First-principles data

Formula & Space group & System & Functional & Remark & Formation energy [eV] \\
\hline
Zr4CN3 & No. 166 & neutral point defect V_C, 32-atom cell, from the pure elements & DFT-LDA & doubtful: it includes the strain energy of another functional's geometry & 1.7 \\
Ge11Si & P1 & neutral Ge vacancy (site 7 of 11), 24-atom cell, Si-rich & PET-MAD-S 1.6 (machine-learned potential) & - & 2.6 \\
InSb3Se3Te3 & - & neutral point defect Te_Se (site 2 of 3) in a sheet, 20-atom cell, from the pure elements & GGA-PBEsol & - & 0.2 \\
In2Sc2YN5 & No. 166 & neutral point defect Cu_i, 30-atom cell, from the pure elements & SevenNet-l3i5+D3(BJ) (machine-learned potential) & - & 3.8 \\
SnGeS3Se & No. 12 & neutral point defect Cu_i, 24-atom cell, from the pure elements & PET-OMAD-S+D3(BJ) (machine-learned potential) & - & -0.3 \\
TaSi3C4 & No. 156 & neutral point defect C_i, 32-atom cell, from the pure elements & GGA-PBEsol & doubtful: it includes the strain energy of another functional's geometry & 1.8 \\
AlFe2B2 & No. 65 & neutral point defect Fe_Al, 25-atom cell, from the pure elements & rSCAN & doubtful: it includes the strain energy of another functional's geometry & 0.3 \\
MgCu2-type Al2Sc & - & neutral point defect V_Al, 24-atom cell, Sc-rich & GGA-PBEsol & - & 1.2 \\
ZrHf2Se6 & No. 164 & neutral point defect Hf_Zr, 36-atom cell, from the pure elements & GGA-PBE & doubtful: it includes the strain energy of another functional's geometry & -0.1 \\
1T-titanium disulphide & No. 164 & neutral point defect N_i, under +1% of biaxial strain in the (0001) plane, 27-atom cell, Ti-rich & PET-MAD-S 1.6 (machine-learned potential) & doubtful: it includes the strain energy of another functional's geometry & 1.6 \\
HfTiSi4 & F222 & neutral Ti-on-Si antisite (10-fold site), 36-atom cell, from the pure elements & PET-OMAD-S (machine-learned potential) & - & 0.7 \\
Ga3PAsSb & No. 156 & neutral point defect Li_i, 24-atom cell, from the pure elements & GGA-PBE & doubtful: it includes the strain energy of another functional's geometry & 0.5 \\
tantalum disulphide (TaS2) & - & neutral point defect V_S in a sheet, 36-atom cell, S-rich & GGA-PBEsol & - & 2.2 \\
β-anhydrous magnesium chloride & No. 164 & neutral point defect Li_i, under +1% of biaxial strain in the (0001) plane, 27-atom cell, Mg-rich & r2SCAN+D3(BJ) & - & 1.8 \\
half-Heusler BiNiY & - & neutral point defect Bi_i, 24-atom cell, from the pure elements & GGA-PBEsol & - & 4.7 \\
α-CTa2 & - & neutral point defect V_C, 27-atom cell, C-rich & GGA-PBEsol & - & 3.4 \\
ordered Zr0.5Ti0.5Si2 & No. 38 & neutral point defect V_Si (site 4 of 4), 30-atom cell, from the pure elements & GGA-PBEsol & - & 1.7 \\
In2GaSb3 & P3m1 & neutral Sb vacancy (next to 3 Ga and 1 In), 24-atom cell, from the pure elements & GGA-PBE & doubtful: it includes the strain energy of another functional's geometry & 2.0 \\
khatyrkite (CuAl2) & - & neutral point defect V_Cu, 24-atom cell, Al-rich & rSCAN & doubtful: it includes the strain energy of another functional's geometry & 0.6 \\
RuO2 & P42/mnm & neutral C interstitial, 24-atom cell, Ru-rich & LAK & doubtful: it includes the strain energy of another functional's geometry & 2.6 \\
WTaTe4 & No. 187 & neutral point defect V_W, 24-atom cell, from the pure elements & optB88-vdW & doubtful: it includes the strain energy of another functional's geometry & 1.9 \\
KZnLaH6 & P3m1 & neutral La vacancy, 54-atom cell, from the pure elements & GGA-PBE & doubtful: it includes the strain energy of another functional's geometry & 6.0 \\
Mg2GeSiO6 & R3 & neutral Mg vacancy (site 1 of 2), 40-atom cell, from the pure elements & DFT-LDA & doubtful: it includes the strain energy of another functional's geometry & 9.4 \\
BaCuF4 & Cmc21 & neutral Ba vacancy, 24-atom cell, from the pure elements & SevenNet-0 (machine-learned potential) & - & 9.6 \\